Simulation summary

- Ca2ScMoO6 (C2/m, no. 12), N(O) center (4-fold site), 8.33% N-doped: r2SCAN-L density of states N(E) averaged over approximately EF ± 0.4 eV 0.219 states/eV per atom, spin polarization ratio near the Fermi energy 67.09 %, total magnetic moment per cell 0.997 μ_B, maximum local spin moment 0.694 μ_B
- Y8ZnAl2 (P-1, no. 2): HSE12 density of states N(E) averaged over approximately EF ± 0.4 eV 0.671 states/eV per atom
- Cs2AgPbBr5Cl (I4mm, no. 107): HSE06 density of states N(E) averaged over approximately EF ± 0.4 eV 0.132 states/eV per atom, excess enthalpy over a mechanical mixture of I4/m Cs2AgPbCl6 and I4/m Cs2AgPbBr6 1.993 meV per atom
- Nb3S4 (P63/m), N substituting for S (6-fold site), 1 in 16: PBEsol density of states N(E) averaged over approximately EF ± 0.4 eV 0.408 states/eV per atom
- La5GaSe4 (I4/m, no. 87): PBEsol density of states N(E) averaged over approximately EF ± 0.4 eV 0.516 states/eV per atom
- α-Sr2VO4, Sb(V) center, 1 out of 5: r2SCAN density of states N(E) averaged over approximately EF ± 0.4 eV 0.150 states/eV per atom, spin polarization ratio near the Fermi energy 99.26 %, total magnetic moment per cell 5 μ_B, maximum local spin moment 1.020 μ_B
- BaAu2In (R-3m, no. 166): MS1 density of states N(E) averaged over approximately EF ± 0.4 eV 0.504 states/eV per atom
- K2NaZnF6 (I4/m, no. 87), Al(Zn) center, 1 out of 4: HSE06 (remark: doubtful: the cell isn't fully relaxed) density of states N(E) averaged over approximately EF ± 0.4 eV 0.355 states/eV per atom
- Ca3ScAu4 (P4/mmm, no. 123): r2SCAN density of states N(E) averaged over approximately EF ± 0.4 eV 0.571 states/eV per atom
- HfZrMn3Ge4 (Fmm2): LDA density of states N(E) averaged over approximately EF ± 0.4 eV 0.568 states/eV per atom, spin polarization ratio near the Fermi energy 13.87 %, maximum local spin moment 1.855 μ_B
- Hf2NbAg (P4/mmm), neutral Hf-on-Nb antisite, 32-atom cell: PBEsol density of states N(E) averaged over approximately EF ± 0.4 eV 1.017 states/eV per atom
- AgZnIn (P3m1, no. 156), Mg(In) center, 1 out of 9: PBEsol (remark: doubtful) density of states N(E) averaged over approximately EF ± 0.4 eV 0.303 states/eV per atom
- BaBi2 (I41/amd, no. 141): r2SCAN density of states N(E) averaged over approximately EF ± 0.4 eV 0.484 states/eV per atom
- Sr4Pd8Bi3Sb (Fmm2, no. 42): r2SCAN+SOC density of states N(E) averaged over approximately EF ± 0.4 eV 0.446 states/eV per atom
- V6PtAl (Pm-3, no. 200), neutral Al(Pt) center, supercell of 32 atoms: PBEsol density of states N(E) averaged over approximately EF ± 0.4 eV 1.162 states/eV per atom
- Ba3LaFe2O9 (P-3m1), neutral Fe vacancy, 30-atom cell: PBEsol+SOC density of states N(E) averaged over approximately EF ± 0.4 eV 0.534 states/eV per atom, total magnetic moment per cell 9.921 μ_B, maximum local spin moment 2.338 μ_B, largest orbital moment magnitude on any atom 0.007 μ_B